Calculated properties

At the hybrid DFT (HSE06) level, GaVZr (space group I4/mmm, No. 139) shows a calculated band gap of 0.00 eV.

At the hybrid DFT (HSE06) level, RhAlTi2 (space group P4/mmm, No. 123) shows a calculated band gap of 0.00 eV.

At the DFT (r2SCAN) level, PdScAs (space group F-43m, No. 216) shows a calculated band gap of 0.55 eV.

At the hybrid DFT (HSE06) level, ZnHgBeSe3 (space group Imm2, No. 44) shows a calculated band gap of 1.65 eV.

At the DFT-PBEsol level, TiHfO4 (space group P2/c, No. 13) shows a calculated band gap of 2.87 eV. When TiHfO4 (orthorhombic, Pbcn) is measured, the optical gap is 3.42 eV (film, annealed, indirect allowed transition, XPS Hf:Ti 0.38:0.62, optical absorption).

According to rSCAN, AlIrTaLi (space group F-43m, No. 216) (at a pressure of 4 GPa) has a calculated band gap of 0.40 eV.

At the DFT (LDA) level, InGa5BSb7 (space group R3m) shows a calculated band gap of 0.00 eV.

According to DFT (LDA), GaZn2Sc (space group P4/mmm, No. 123) has a calculated band gap of 0.00 eV.